Computed values

ferroelectric orthorhombic HfO2, complex of Si substituting for Hf and Zr substituting for Hf, charge +1, spin 1/2, about C1 symmetry, nucleus: Si with 6 O at 1.78 to 1.87 Å, part of the defect, 1.78 Å from the atom with the most spin by HSE06 (remark: the electron may be partly the host's own; the isotropic part lacks core polarization) → isotropic hyperfine constant a(²⁹Si) 32.2 MHz, ²⁹Si dipolar hyperfine coupling T (A∥ = a_iso + 2T) -0.57 MHz
MgZn3Se4 in P-43m, Cu on Zn's site, an ordered alloy by r²SCAN with HSE06 band edges (remark: less sure for a partly filled d or f shell; the host's gap may be too narrow; this method missed its lab check) → (0/+) level relative to the valence band maximum 0.32 eV, (0/+) level's depth below the conduction band minimum 2.32 eV, (−/0) level relative to the valence band maximum 0.99 eV, (−/0) level's depth below the conduction band minimum 1.65 eV
Si(100)-(2×1) surface with every surface dimer terminated by one H per atom, etch step Cl(g) → Cl (on its neighbour Si), with the surface's Si-Si parted (the first reaction of Cl• near the Si-Si back bond of (*Si)2(*SiH)SiCl), 1.18 nm² supercell by r²SCAN+rVV10 (remark: its electronic state is in doubt; the etchant has already bound at the start; the saddle may be that of another motion) → r(Si-Cl) at the TS, bond formed 2.59 Å, lower bound for the TS imaginary mode (magnitude) 154 cm-1
hydroxyl-terminated wurtzite ZnO(0001) with bridging OH at a surface density of 5.6 nm⁻², C atom (in CH4GaO; bonded to 3 H and Ga) of the adsorbed product of the step O-GaMe2* + H2O → O-GaMe(OH)* + CH4 (earlier: GaMe3 binds at O-H and loses Me as CH4), surface coverage 0.92 nm⁻² by r²SCAN on r²SCAN+rVV10 geometries (remark: the slab has an unscreened polarization field; the product may have lower forms) → ground-state Bader charge of C -0.38 e, C Bader charge (core-hole state, incl. hole charge) -1.21 e, Bader electron gain ΔN of the adsorbate in response to core ionization (overestimates the transferred charge) 0.23
clean (0001) surface of β-Si3N4, C atom (in C6H14NSi; bonded to 3 H and C; one of 2 alike) of reacted SiH3(NiPr2) (split into C6H14NSi (on N and Si), H (on Si) and 2 × H (on N)), surface coverage 0.67 nm⁻² by r²SCAN ΔSCF on r²SCAN+rVV10 geometries (remark: its lab check passed, but had no case like this; the surface is metastable, as it has a lower form; other products may be lower) → C 1s core-level binding energy (CLBE, from the surface's pre-adsorption vacuum level, aligned to one measured peak) 290.02 eV
amorphous oxide with a metal composition of In:Ga:Zn = 1:3:6, O atom (bonded to 2 Ga and 1 Zn; 3.42 Å from the defect) at an O vacancy holding one H (charge +1; as H on metal; the missing O was bonded to 1 Ga and 3 Zn; nearest metals Ga at 1.8 Å, Zn at 2.0 Å, Zn at 2.3 Å, Zn at 2.8 Å and Ga at 3.4 Å) by r2SCAN (remark: not checked against measurements; a learned potential made the glass; without the cell's charged background, about 0.2 eV higher per unit of positive charge; with the core hole its sign may differ) → O 1s binding energy shift without final-state effects, relative to the O average in the defect-free film 0.01 eV, O 1s binding energy shift in the initial-state approximation, relative to the same atom without the defect 0.02 eV
rearranged form of amorphous SiO2 with free OH, then modified (added HF: 5.5 per nm²), recoil ejection of SiF2 from the surface, kick along the outward normal to the group SiF2 as a whole, which has 2 Si-O bonds to the surface and whose Si lies 2.10 Å below the highest atom, 1.45 nm² cell at 0 K by r²SCAN molecular dynamics (remark: not checked against measurements; a learned potential made the glass; the threshold for a recoil of one of its atoms alone could be quite different) → minimum recoil energy for the Si to leave as SiF2O 19.4 eV
bare Al(111), N atom (bonded to 3 Al of the surface) of reacted NO (split into N (on Al) and O (on Al)), coverage 0.91 per nm² by r²SCAN on r²SCAN+rVV10 geometries (remark: other products may be lower) → ground-state Bader charge of N -2.29 e, N Bader charge (core-hole state, incl. hole charge) -1.78 e, Bader electron gain ΔN of the adsorbate in response to core ionization (overestimates the transferred charge) 0.50
gas-phase reaction CH3CH2NCH2 → C2H4 + CH2NH by r²SCAN-D4//PBE0-D3(BJ) (remark: not checked against measurements) → ΔH_rxn at 298 K 99.7 kJ/mol
dissociation of adsorbed N2O into adsorbed NO and N on CH2CHCHCH2-precovered Mo(110) (1.8 CH2CHCHCH2 per nm²), supercell area of 1.12 nm² by harmonic transition-state theory on optB88-vdW//rev-vdW-DF2 (remark: the same calculation in rev-vdW-DF2 missed its lab check on clean surfaces' barriers; the layer rearranges into a higher form than its reference, and a lower one may exist; an adsorbed state may be short-lived; it may split as it lands; the layer has a lower arrangement that the search missed) → lg(k_fwd/s⁻¹) at 200 °C 8.6, lg(k_fwd/s⁻¹) at 300 °C 9.4, lg(k_fwd/s⁻¹) at 400 °C 9.9
MoSi2 in I4/mmm, P_i diffusion, path involves Si kick-out, forming P_Si by RPBE on rescaled r²SCAN geometries (remark: not checked against measurements) → [001] migration barrier ΔE_mig without zero-point vibrational energy (ZPVE) 1.25 eV, energy barrier for [001] diffusion with zero-point vibrational energy from r2SCAN 1.23 eV
Zn/Ta-substituted TiO2 with the α-PbO2 crystal structure (1 Ti-site Zn and 2 Ti-site Ta per 16 f.u.), stress-free, lowest-energy arrangement identified by HSE06 on r²SCAN+rVV10 geometries (remark: the same calculation in r2SCAN+rVV10 missed its lab check; the rutile cell can't hold a distortion that may lower it; these methods wrongly put other TiO2 phases below rutile; the α-PbO2-type cell's phonons weren't tested) → relative energy (rutile = 0) -10.8 meV per formula unit
a bilayer of H-MoSTe (S-Mo-Te from the bottom) on H-MoSTe (Te-Mo-S from the bottom) in AbA CbC stacking, sites lettered from the bottom, anions in capitals by rev-vdW-DF2 (remark: not checked against measurements; sensitive to the choice of valence shells) → ΔE relative to AbA BaB stacking -10.38 meV per unit cell, distance from the top atomic plane of the lower layer to the bottom atomic plane of the upper layer 2.861 Å
C/ZrN(100) (single adatom, bare surface) by r²SCAN+rVV10 (remark: this method missed its lab check on barriers; the program warned about an electronic state) → hopping barrier along the easiest diffusion direction 2.060 eV
β-Ga2O3 in C2/m, vanadium (V, which isn't a vacancy) on Ga's site, in its lowest form at each charge by r2SCAN (remark: not checked against measurements) → lowest eigenvalue of the elastic dipole tensor in charge state +2, with the Fermi level at the VBM (positive for lattice expansion) 0.5 eV, P_2 (principal elastic dipole components ordered P_1 ≤ P_2 ≤ P_3, positive = expansive), q = +2, E_F = E_VBM 2.3 eV, largest elastic dipole eigenvalue at charge +2, Fermi energy at the valence-band maximum (positive if the lattice expands) 3.1 eV
cubic GaP, complex of Te substituting for P and a missing P atom, charge +2, atom: Ga with 2 P at 2.41 Å, 1 Ga at 2.80 Å and 1 Te at 2.82 Å, 1.8 Å from the defect by r2SCAN → ground-state Bader charge of Ga 0.43 e, Δq_Bader(Ga) relative to the pristine bulk -0.37 e
hexacoordinate site on the (100) face of ScF3, ligand transfer F* + Hacac → acac* + HF, which hands acac to a top Sc atom (originally bonded to 6 F), 1.62 nm² supercell by HSE06-D3(BJ)//r²SCAN+rVV10 (remark: not checked against measurements) → energy of the lowest-energy bound state located relative to the separated reactants -2.14 eV, reaction energy from the most strongly bound state found to the separated products 1.22 eV
ZrO2 (amorphous), reaction Zr-O + H2S → Zr-SH + H-O of one molecule with one Zr-O bond, pre-reaction complex at one 2.01 Å bond chosen for its low TS energy, attacked Zr coordinated by 6 O, leaving O by 3 Zr at 99° and 151° to that bond by r²SCAN+rVV10 (remark: a learned potential made the glass; other bonds change too) → distance of the departing oxygen atom from the attacked zirconium atom 2.06 Å, distance between the attacked Zr and the S of the molecule 3.37 Å, separation of the migrating hydrogen from the molecule-derived sulfur 1.34 Å, distance between the leaving-group oxygen and the transferring hydrogen 3.42 Å
GaN(0001) with three F for every four top Ga atoms, top Ga atom (originally bonded to 3 N and 3 F) carrying 1 Me2amd (the surface has 1 F fewer; Me2amd = N,N'-dimethylacetamidinate), 1.40 nm² supercell by r²SCAN+rVV10 (remark: the polar slab has an unscreened field) → net Bader charge on the Ga atom 1.71 e, total Bader charge on the ligands -0.37 e, outward movement of the Ga atom -0.07 Å, shortest bond length between the Ga atom and the surface 1.94 Å, remaining back-bond count of the Ga atom to the surface 3
amorphous InGaO_x (In/Ga = 1/2), O atom (bonded to 2 In and 2 Ga; to 1 In and 2 Ga without the defect; 3.93 Å from the defect) at an O vacancy (charge +2; the missing O was bonded to 3 In and 1 Ga; nearest metals In at 2.3 Å, In at 2.3 Å, Ga at 2.5 Å, In at 2.9 Å and Ga at 3.6 Å) by LAK on r²SCAN geometries (remark: such values missed their lab check; a learned potential made the glass; includes a lasting rearrangement of the glass) → C_Q(¹⁷O) 2.74 MHz
short-circuited metal-insulator-metal stack (metal: Al(111), insulator: wurtzite AlN(0001)), 8 cation planes thick, fcc Al strained to fit the film, abrupt single-domain model, polarized from bottom to top, with one N vacancy in the outermost layer at the top interface, one per 58 Å², neutral cell, planes counted from the interface that the polarization points away from by r²SCAN+rVV10 (remark: not checked against measurements; an electrode reconstructed) → Bader charge averaged over the cations in cation plane 1 2.40 e, Bader charge averaged over the cations in cation plane 2 2.40 e, Bader charge averaged over the cations in cation plane 3 2.40 e, Bader charge averaged over the cations in cation plane 4 2.40 e, Bader charge averaged over the cations in cation plane 5 2.40 e, Bader charge averaged over the cations in cation plane 6 2.40 e
vacancy-compensated Eu-doped ZrO2 (monoclinic, P21/c) with 12.5% Eu on cation sites and 3.12% vacancies on O sites, zero stress, one Zr28Eu4O62 special quasirandom structure (SQS) by r²SCAN+rVV10 (remark: not checked against measurements) → pseudocubic short-axis length 5.186 Å, intermediate pseudo-cubic cell parameter 5.254 Å, longest cell edge in the pseudocubic setting 5.336 Å
amorphous Ga-Zn oxide (Ga:Zn = 1:2), O atom (bonded to 2 Ga and 1 Zn; 2.87 Å from the defect) at an O vacancy holding two H (charge 0; as two H on metals; the missing O was bonded to 1 Ga and 3 Zn; nearest metals Zn at 2.0 Å, Ga at 2.2 Å, Zn at 2.3 Å, Zn at 2.3 Å and Ga at 3.3 Å) by HSE06 on r²SCAN geometries (remark: such values missed their lab check; a learned potential made the glass) → C_Q(¹⁷O) 5.38 MHz
AlI3 adsorbate on the IrAl(110) slab with mixed Al–Ir termination and a pre-existing adlayer of 2.9 CH2CHCH2 units per nm², supercell area of 1.02 nm² by r²SCAN+rVV10//rev-vdW-DF2 (remark: the same calculation in rev-vdW-DF2 missed its lab check on clean surfaces; it may split as it lands) → coverage-induced change in adsorption energy from the clean surface (positive if weaker) 0.66 eV
fluorinated TiO2 anatase (001) carrying 4.7 atop F per square nanometre, after each of 4.7 O per square nanometre was replaced by 2 F, 1.28 nm² supercell by r²SCAN+rVV10 (remark: a rebuilt layer, which a real surface needn't reach; from a provisional projection) → avg. ICOHP (Ti–O back bonds, intact), before modification, surface Ti binding 1 added F -4.25 eV, average Ti-O back-bond ICOHP after surface modification (unbroken bonds, surface Ti with 1 added F) -4.39 eV
rutile SnO2 in P4_2/mnm, Ag substituting for Sn, charge 0, spin 1/2, about C2h symmetry, nucleus: O with 2 Sn at 2.02 Å and 1 Ag at 2.17 Å, 2.17 Å from the atom with the most spin, mean of 2 alike by HSE06 → ¹⁷O A_iso -74.7 MHz, ¹⁷O dipolar hyperfine coupling T (A∥ = a_iso + 2T) -38.4 MHz, ¹⁷O quadrupolar coupling constant C_Q 7.93 MHz, electric field gradient asymmetry parameter 0.17, atomic spin population (Voronoi partitioning) 0.235 electrons, atomic s spin population ρ_s (PAW sphere) 0.010 electrons
2H-AlN, Ag substituting for Al, total magnetic moment 1 μB for q = -1 and 0 μB for q = -2 by HISS (remark: such values missed their lab check) → Franck–Condon relaxation energy in charge state -1 after a vertical transition from charge state -2 0.75 eV, Huang–Rhys S of the final charge state -1 after a vertical transition at the geometry of charge state -2 16, 1D effective phonon energy ħΩ, charge -1, -1/-2 CCD 40 meV, Franck–Condon relaxation energy in charge state -2 after a vertical transition from charge state -1 0.73 eV, Huang–Rhys S of the final charge state -2 after a vertical transition at the geometry of charge state -1 16, 1D effective phonon energy ħΩ, charge -2, -1/-2 CCD 37 meV
NH2NH(ads) on Ir(211) precovered with cyclopentadienyl (Cp) groups at 1.6 per nm², supercell area of 1.82 nm² by rev-vdW-DF2 (remark: this method missed its lab check on clean surfaces; the clean surface's cell may differ in width) → coverage-induced change in adsorption energy from the clean surface (positive if weaker) 0.26 eV
cleavage of the Si–Ge bond by HF in water for the Si(GeH3)(OH)2-GeH3 cluster model of SiGe, +1 explicit H2O, [etchant] = 1 M, associative route by PBE0-D3(BJ)/SMD//B3LYP-D4 (remark: this method missed its lab check) → Gibbs free energy of association of the separated reactants into the reactant complex at 25 °C 18.4 kJ/mol, Gibbs energy change at 25 °C on going from the separated reactants to transition state 1 (Si-F formation accompanied by 2 H transfers) 83.1 kJ/mol, free energy ΔG of the reaction intermediate referenced to infinitely separated reactants (adduct, 25 °C) 59.1 kJ/mol, Gibbs energy of the Si–Ge cleavage/H-transfer transition state TS2 at 25 °C relative to the reactants at infinite separation 78.4 kJ/mol, ΔG(separated reactants → product complex) at 25 °C -86.5 kJ/mol
the reaction CH3OH* → CH2OH* + H* on Rh(111) precovered with 1.9 acac per nm², 1.57 nm² cell, acac: acetylacetonate by harmonic transition-state theory on rev-vdW-DF2 (remark: this method missed its lab check on clean surfaces' barriers; the barrier may be too high, as the path starts above the reactants' lowest state; any barrier to entering the layer is left out) → log10(reaction probability per collision from the gas) at 300 °C, site blocking by the layer ignored -1.6
amorphous InGaO_x (In/Ga = 3/1), O atom (bonded to 4 In; 4.00 Å from the defect) at an O vacancy (charge +2; the missing O was bonded to 3 In and 1 Ga; nearest metals In at 1.9 Å, In at 2.2 Å, Ga at 2.4 Å, In at 2.6 Å and In at 3.3 Å) by r2SCAN (remark: such values missed their lab check; a learned potential made the glass; the sign means little, as η is near 1) → C_Q(¹⁷O) -2.38 MHz, quadrupolar asymmetry parameter η_Q 0.91
antipolar orthorhombic (Pbca) HfO2 with Y on 6.25% of the cation sites and compensating vacancies on 1.56% of the O sites, clamped to the polar phase's (001) plane at -3% biaxial strain, in its own lowest orientation, one quasi-random Hf30Y2O63 cell by LDA (remark: not checked against measurements) → pseudocubic short-axis length 4.843 Å, intermediate pseudo-cubic cell parameter 5.038 Å, longest cell edge in the pseudocubic setting 5.244 Å